DFT results

Task: estimate the PBEsol result for monoclinic TiMoN (C2).
Answer: density of states within about 0.4 eV of the Fermi level 0.623 states/eV per atom and energy relative to the I-4m2 order -15.37 meV/atom

Task: estimate the LDA result for monoclinic ordered Sn0.625Ge0.375 (Cm) (uniaxial strain ∥ [010]: +3%).
Answer: calculated band gap 0.00 eV

Task: estimate the PBEsol+D3(BJ) result for orthorhombic ordered Mg0.75Zn0.25O (Cmmm).
Answer: lowest optical phonon at the zone centre (negative if imaginary) 178.7 cm⁻¹

Experimentally, unstrained CdS (P63mc) has a Poisson's ratio of 0.38. Experimentally, unstrained CdS (hexagonal (6mm), P63mc) has a C33 of 93.9 GPa (single crystal). Experimentally, unstrained CdS (hexagonal, P63mc) has a C13 of 47.9 GPa (single crystal, 293 K, ultrasonic). Experimentally, unstrained CdS (hexagonal, class 6mm, P63mc) has a transverse speed of sound of 1800 m/s, or 1.8 km/s (piezoelectrically stiffened shear mode v4D). Experimentally, unstrained CdS (hexagonal, point group 6mm, P63mc) has a longitudinal speed of sound of 4500 m/s (single crystal, extensional mode). Experimentally, unstrained CdS (wurtzite, P63mc) has a C44 of 15 GPa (300 K).
Task: estimate the PBEsol result for hexagonal CdS (P63mc) (with the lattice vectors of CdSe).
Answer: elastic constant C13 15.26 GPa, elastic constant C33 64.65 GPa, elastic constant C44 17.21 GPa, Poisson's ratio (Hill average) 0.247, longitudinal speed of sound in a polycrystal 3.686 km/s and transverse speed of sound in a polycrystal 2.137 km/s

Task: estimate the PBE result for orthorhombic Zn3Al2Ge3N8 (Cmm2).
Answer: density of states within about 0.4 eV of the Fermi level 0.026 states/eV per atom

Q: What does PBEsol give for SiGe (Cm) (-1% biaxial strain in the (010) plane)?
A: The lattice constant a is 20.20 Å, the lattice constant b is 3.953 Å, the lattice constant c is 6.735 Å, the density is 3.957 g/cm³, the mean distance to the nearest neighbour is 2.381 Å and the shortest distance from Si to its first shell of neighbours is 2.350 Å.

Task: estimate the r²SCAN result for orthorhombic TaTi3Si4 (Pmmm) (biaxial ε_∥ = +1%, (100) plane).
Answer: density of states within about 0.2 eV of the Fermi level 0.563 states/eV per atom

Experiment gives Ba0.5Sr0.5TiO3 (alloy, Pm-3m) an optical gap of 3.05 eV (film, spin-coated at 5500 rpm on Si(100), annealed 850 C, reflectance Tauc plot).
Q: What does RPBE give for SrBaTi2O6 (P4/mmm) (-1% biaxial strain in the (001) plane)?
A: The calculated band gap is 1.84 eV.